| crystal | space group | case | method | remark | result |
|---|---|---|---|---|---|
| rocksalt magnesium selenide | - | - | LDA | - | hole effective mass m_h* harmonically averaged over directions 0.573 m_e |
| MgLa2TiO6 | P4/mmm | - | PBE | - | hole effective mass m_h* harmonically averaged over directions 0.992 m_e |
| ordered Cd0.75Hg0.25S | P3m1 | -2% uniaxial strain parallel to [11-20] | r2SCAN | - | hole effective mass m_h* harmonically averaged over directions 0.322 m_e; ΔE vs. the undeformed cell 1.638 meV atom⁻¹; axial stress under uniaxial loading (tensile positive) -0.947 GPa |
| TaNbV2O10 | Pm | -0.5% biaxial strain in the (100) plane | PBE | doubtful | hole effective mass m_h* harmonically averaged over directions 3.907 m_e |
| CdZnSSe | Pm | -1% uniaxial strain parallel to [010] | PBEsol | - | hole effective mass m_h* harmonically averaged over directions 0.228 m_e |
| AlH3 | R-3c | -0.8% biaxial strain in the (0001) plane | PBE | doubtful | hole effective mass m_h* harmonically averaged over directions 2.849 m_e |
| LiInBr4 | Cmmm | - | LDA (VWN) | - | hole effective mass m_h* harmonically averaged over directions 1.127 m_e |
| CdTeMoO6 | - | sheet, +1% biaxial strain in its plane | LDA | doubtful | hole effective mass m_h* harmonically averaged over directions 2.464 m_e |
| Ge4SSe2Te | Pm | under biaxial strain of +2% in the (001) plane, other dimensions fixed | rev-vdW-DF2 | - | hole effective mass m_h* harmonically averaged over directions 0.477 m_e; ΔE vs. the undeformed cell 4.938 meV atom⁻¹; average in-plane normal stress (+ tensile, − compressive) 1.628 GPa |
| Sn2Ba3 | P43212 | -1.5% axial strain along [001] at fixed cross-section | PBE+D3(BJ) | - | hole effective mass m_h* harmonically averaged over directions 0.773 m_e |
| Al2GaInN4 | Cm | under biaxial strain of +2% in the (001) plane, other dimensions fixed | PBE | - | hole effective mass m_h* harmonically averaged over directions 0.476 m_e; ΔE vs. the undeformed cell 11.23 meV atom⁻¹; average in-plane normal stress (+ tensile, − compressive) 7.017 GPa |
| ordered WS1.75Se0.25 | P3m1 | - | optB88-vdW | - | hole effective mass m_h* harmonically averaged over directions 0.912 m_e |